Task: estimate the DFT (r2SCAN) result for BiNb5O15 (space group P-1, triclinic).
Answer: energy above the lowest-energy combination of other phases 58 meV per atom

Q: What does DFT (r2SCAN) give for Ru8Al3Ge4Si3 (space group P4mm, tetragonal)?
A: The energy above the lowest-energy combination of other phases is 35 meV per atom and the N(EF) is 0.20 per eV per atom.

Task: estimate the r²SCAN+rVV10 result for K17Mg9CdOF35 (space group I4mm).
Answer: energy above the lowest-energy combination of other phases 37 meV per atom

Task: estimate the DFT (r2SCAN) result for Ti4Nb2SnB10S2 (space group P-6m2, hexagonal).
Answer: energy above the lowest-energy combination of other phases 45 meV per atom and N(EF) 0.26 per eV per atom

Q: What does DFT (r2SCAN) give for Zr36Ni11BiN12 (space group Pmm2)?
A: The energy above the lowest-energy combination of other phases is 17 meV per atom and the N(EF) is 0.54 per eV per atom.

Q: What does r²SCAN+U give for ZnMo2O4 (space group C2/c, monoclinic)?
A: The energy above the lowest-energy combination of other phases is 89 meV per atom.

Task: estimate the DFT (r2SCAN) result for LiHg2AlO4 (space group P2/c, monoclinic).
Answer: energy above the lowest-energy combination of other phases 97 meV per atom

Q: What does r²SCAN+rVV10 give for Lu14ZrTe18 (space group P1)?
A: The energy above the lowest-energy combination of other phases is 25 meV per atom and the N(EF) is 0.36 per eV per atom.

Task: estimate the DFT (r2SCAN) result for Mn2Fe3Sb4 (space group P42/m, tetragonal).
Answer: energy above the lowest-energy combination of other phases 120 meV per atom and N(EF) 0.54 per eV per atom

Q: What does r²SCAN+rVV10 give for BaMgIr (space group P4/nmm) (remark: with spin-orbit coupling)?
A: The energy above the lowest-energy combination of other phases is 77 meV per atom.

Task: estimate the DFT (r2SCAN) result for La2EuO2 (space group I4/mmm).
Answer: energy above the lowest-energy combination of other phases 33 meV per atom and N(EF) 0.51 per eV per atom

Q: What does DFT (r2SCAN) give for YPdAu (space group I4mm, tetragonal) (remark: with spin-orbit coupling)?
A: The energy above the lowest-energy combination of other phases is 49 meV per atom.

Q: What does DFT (r2SCAN) give for Sc5RhPd3Cu (space group P4/nmm, tetragonal)?
A: The energy above the lowest-energy combination of other phases is 32 meV per atom and the N(EF) is 0.59 per eV per atom.

Q: What does DFT (r2SCAN) give for ScTc2 (space group Fd-3m)?
A: The energy above the lowest-energy combination of other phases is 35 meV per atom and the N(EF) is 0.92 per eV per atom.

Task: estimate the hybrid DFT (HSE06) result for Ti3O3N2 (space group Cmc21, orthorhombic).
Answer: energy above the lowest-energy combination of other phases 0 meV per atom

Task: estimate the DFT (r2SCAN) result for BaSr8CaBe4Ti2N12 (space group P4/nmm).
Answer: energy above the lowest-energy combination of other phases 36 meV per atom

Task: estimate the DFT (r2SCAN) result for Zr2NiSi4SbTe (space group P4/nmm).
Answer: energy above the lowest-energy combination of other phases 13 meV per atom and N(EF) 0.19 per eV per atom

Q: What does r²SCANh give for Mg11BeSnSi11As24 (space group P1, triclinic)?
A: The energy above the lowest-energy combination of other phases is 22 meV per atom.

Q: What does DFT (r2SCAN) give for Ca3Cu4MgN4 (space group P-4m2)?
A: The energy above the lowest-energy combination of other phases is 30 meV per atom.

Q: What does DFT (r2SCAN) give for scandium vanadate (space group Cmcm, orthorhombic)?
A: The energy above the lowest-energy combination of other phases is 13 meV per atom.

Q: What does DFT (r2SCAN) give for PbMg2O4 (space group P4122, tetragonal) (remark: with spin-orbit coupling)?
A: The energy above the lowest-energy combination of other phases is 31 meV per atom.

Task: estimate the DFT (r2SCAN) result for WNiPt (space group Pmmn, orthorhombic) (remark: with spin-orbit coupling).
Answer: energy above the lowest-energy combination of other phases 52 meV per atom

Q: What does r²SCAN+rVV10 give for BaLaBiBeS5 (space group P212121, orthorhombic)?
A: The energy above the lowest-energy combination of other phases is 23 meV per atom.

Q: What does DFT (r2SCAN) give for Zr4NbHgCdTlB8 (space group P3m1, trigonal)?
A: The energy above the lowest-energy combination of other phases is 64 meV per atom and the N(EF) is 0.25 per eV per atom.

Task: estimate the DFT (r2SCAN) result for LuSc2WRu4 (space group Fd-3m, cubic).
Answer: energy above the lowest-energy combination of other phases -2 meV per atom and N(EF) 0.30 per eV per atom

Task: estimate the r²SCAN+rVV10 result for Ba2PdH4 (space group P21/m, monoclinic).
Answer: energy above the lowest-energy combination of other phases 46 meV per atom

Task: estimate the DFT (r2SCAN) result for BeCoAlO4 (space group Pnma, orthorhombic).
Answer: energy above the lowest-energy combination of other phases 44 meV per atom and cohesive energy (E_coh) 5.84 eV per atom

Q: What does r²SCAN0 give for Ba26TmO26N (space group Fm-3m, cubic)?
A: The energy above the lowest-energy combination of other phases is 25 meV per atom.

Q: What does r²SCAN+U give for alpha-sodium metavanadate?
A: The energy above the lowest-energy combination of other phases is -44 meV per atom.

Q: What does r²SCAN+rVV10 give for Rb4Tl2PbHg8CdS16 (space group F222, orthorhombic)?
A: The energy above the lowest-energy combination of other phases is 42 meV per atom.

Task: estimate the DFT (r2SCAN) result for Ti12Si17As7 (space group Amm2, orthorhombic).
Answer: energy above the lowest-energy combination of other phases 36 meV per atom and N(EF) 0.23 per eV per atom

Q: What does DFT (r2SCAN) give for Cs18Ti4O17 (space group P-1, triclinic)?
A: The energy above the lowest-energy combination of other phases is 16 meV per atom.